| formula | space group | system | functional | remark | defect formation energy [eV] |
|---|---|---|---|---|---|
| orthorhombic RhIr2W | No. 38 | neutral iridium-site vacancy (site 3 of 3), 32-atom supercell, referenced to the pure elements | r2SCAN+D3(BJ)-ATM | - | 2.76 |
| In3GaP3As | P3m1 | neutral As vacancy, 32-atom cell, from the pure elements | MS0 | doubtful: it includes the strain energy of another functional's geometry | 2.31 |
| tetragonal BiSr8Sb5 | No. 82 | neutral strontium-site vacancy (site 2 of 2), 28-atom supercell, referenced to the pure elements | DFT-PBEsol | - | 3.40 |
| monoclinic As2Te5 | No. 12 | neutral tellurium-site vacancy (2-fold site), 35-atom supercell, As-rich conditions | DFT-r2SCAN | doubtful: it includes the strain energy of another functional's geometry | 0.57 |
| trigonal Ga4In4S3Se5 | No. 156 | neutral indium-site vacancy (site 4 of 4), 48-atom supercell, referenced to the pure elements | rVV10 | - | 2.45 |
| orthorhombic Rb2H2SeO2Cl4 | No. 36 | neutral lithium interstitial, 44-atom supercell, referenced to the pure elements | DFT-r2SCAN | - | -1.88 |
| rhombohedral Ta5TiC3 | No. 146 | neutral oxygen interstitial, 36-atom supercell, referenced to the pure elements | MACE-MPA-0 (machine-learned potential) | - | -2.59 |
| TlAt | Fm-3m | neutral At vacancy, 32-atom cell, Tl-rich | DFT-HSE06 | doubtful: it includes the strain energy of another functional's geometry | 1.18 |
| orthorhombic Al2GaCuIr2Ti3 | No. 38 | neutral titanium on the iridium site, 27-atom supercell, referenced to the pure elements | DFT-HSE06 | doubtful: it includes the strain energy of another functional's geometry | 3.06 |
| Tl3SCl | C2/m | neutral Tl vacancy (next to 3 Cl and 1 S), 30-atom cell, from the pure elements | r2SCAN+SOC | doubtful: it includes the strain energy of another functional's geometry | 0.71 |
| rhombohedral Pt2S3 | No. 166 | neutral sulfur-site vacancy (site 3 of 3), 40-atom supercell, Pt-rich conditions | DFT-r2SCAN | doubtful: it includes the strain energy of another functional's geometry | 0.80 |
| trigonal CuMgNaF6 | No. 149 | neutral hydrogen interstitial, 27-atom supercell, referenced to the pure elements | DFT-PBEsol | - | -1.85 |